## hcp Hf in P6_3/mmc
DFT (LDA) results
density of states within about 0.2 eV of the Fermi energy: 0.812 states/eV per atom

## Co2ZrSi6 in Immm
SevenNet-l3i5 (machine-learned potential) results
min. optical phonon freq. at Γ (imag. as negative): 92.38 cm-1

## Be4CrAl in P-3m1
DFT-PBE results
E_f: -0.12 eV per atom

## PtZrS4, 2D slab
DFT-PBEsol results
computed lowest direct bandgap: 1.117 eV